TiN (Fm-3m, no. 225), He bound to the N vacancy, He coordinated by 3 Ti and 3 N by PBEsol on rescaled r²SCAN geometries (remark: not checked against measurements) → binding energy of interstitial He to the vacancy (positive if they attract, without zero-point energy) 1.71 eV, binding energy of interstitial He to the vacancy (positive if they attract, with zero-point energy from r2SCAN) 1.76 eV
NiSi (Pnma, no. 62), He bound to the Ni vacancy, He coordinated by 6 Si and 4 Ni by RPBE on rescaled r²SCAN geometries (remark: not checked against measurements) → binding energy of interstitial He to the vacancy (positive if they attract, without zero-point energy) 1.64 eV, binding energy of interstitial He to the vacancy (positive if they attract, with zero-point energy from r2SCAN) 1.67 eV
Mo (Im-3m), He trapped at a vacancy, He next to 14 Mo by r2SCAN (remark: not checked against measurements) → binding energy of interstitial He to the vacancy (positive if they attract, without zero-point energy) 3.67 eV, binding energy of interstitial He to the vacancy (positive if they attract, with zero-point energy) 3.69 eV
Rh (Fm-3m, no. 225), He–vacancy complex, nearest neighbors of He: 12 Rh by RPBE on rescaled r²SCAN geometries (remark: not checked against measurements) → binding energy of interstitial He to the vacancy (positive if they attract, without zero-point energy) 3.48 eV, binding energy of interstitial He to the vacancy (positive if they attract, with zero-point energy from r2SCAN) 3.50 eV